formula, case, theory, remark, result
bilayer of α-In2Se3-type Ga2Se3 (fourfold side up) on α-In2Se3-type Ga2Se3 (fourfold side down) sliding from AbBcA BcAaB to AbBcA CaBbC stacking, "registry given bottom first, anions in caps", DFT (LDA), not checked against measurements; the LDA lacks long-range dispersion, interlayer binding energy (in AbBcA BcAaB stacking) 11.30 meV/Å²
"2L WS₂ (R-type, AbA BcB → AbA CaC sliding)", "+1% in-plane biaxial strain, sites labeled bottom to top, uppercase for anions and lowercase for cations", DFT (LDA), not checked against measurements; the LDA lacks long-range dispersion, interlayer binding energy 12.27 meV/Å²
a 5-layer stack of BN in Ab Bc Cb Bc Ab stacking, "sites lettered from the bottom, anions in capitals", r2SCAN+rVV10, not checked against measurements, "binding energy per pair of adjacent layers 21.42 meV/Å²; potential step (top vacuum minus bottom vacuum) 0.0 mV; P_2D (out of plane, positive upward) 0.000 pC/m"
5-layer stack of WSe2 in AbA CaC AcA CaC AcA stacking, "registry given bottom first, anions in caps", r2SCAN+rVV10, not checked against measurements, "binding energy per pair of adjacent layers 22.37 meV/Å²; potential step (top vacuum minus bottom vacuum) 47.8 mV; P_2D (out of plane, positive upward) 0.423 pC/m"
"stack of MoS2, MoS2 and WS2 (bottom to top) in AbA BcB AbA stacking", "sites labeled bottom to top, uppercase for anions and lowercase for cations, strained to the same lattice parameter", DFT (LDA), not checked against measurements; the LDA lacks long-range dispersion, binding energy per pair of adjacent layers 12.64 meV/Å²
5-layer stack of MoS2 in AbA BcB AbA BaB CbC stacking, "registry given bottom first, anions in caps", DFT (LDA), not checked against measurements; the LDA lacks long-range dispersion, binding energy per pair of adjacent layers 12.66 meV/Å²
antiparallel bilayer of MoSi2N4 sliding from AbBcBbA BaAcAaB to AbBcBbA CbBaBbC stacking, "registry given bottom first, anions in caps", DFT (LDA), not checked against measurements; the LDA lacks long-range dispersion, interlayer binding energy (in AbBcBbA BaAcAaB stacking) 11.87 meV/Å²
"a stack of α-In2Se3 (fourfold side down), α-In2Se3 (fourfold side down) and α-In2Se3 (fourfold side up) (bottom to top) in AbBcA BaAcB AcBbA stacking", "sites lettered from the bottom, anions in capitals", r2SCAN+rVV10, "not checked against measurements; rough, as the gap is nearly or fully closed", "binding energy per pair of adjacent layers 16.06 meV/Å²; potential step (top vacuum minus bottom vacuum) -1066.4 mV; P_2D (out of plane, positive upward) -9.442 pC/m"
7-layer stack of H-MoTe2 in AbA BcB CaC AbA BcB CaC AbA stacking, "registry given bottom first, anions in caps", DFT (LDA), not checked against measurements; the LDA lacks long-range dispersion, binding energy per pair of adjacent layers 13.66 meV/Å²
4-layer stack of InSe in AbbA CaaC BccB CbbC stacking, "registry given bottom first, anions in caps", r2SCAN+rVV10, not checked against measurements, "binding energy per pair of adjacent layers 14.86 meV/Å²; potential step (top vacuum minus bottom vacuum) 0.9 mV; P_2D (out of plane, positive upward) 0.008 pC/m"
a parallel bilayer of HfSe2 sliding from AbC AbC to AbC BcA stacking, "sites lettered from the bottom, anions in capitals", optB86b-vdW, not checked against measurements; sensitive to the choice of valence shells, interlayer binding energy (in AbC AbC stacking) 22.64 meV/Å²; sliding barrier (out of AbC AbC stacking) 34.54 meV per unit cell; sliding barrier per area (out of AbC AbC stacking) 2.869 meV/Å²; sliding barrier (out of AbC BcA stacking) 2.97 meV per unit cell; peak interlayer shear stress (out of AbC AbC stacking) 522 MPa